First-principles data

Formula; Space group; System; Method; Average in-plane stress (tensile positive) [GPa]
PbSiAs2; R3m; -1.5% biaxial strain in the (0001) plane; PBE+D3(BJ); -0.043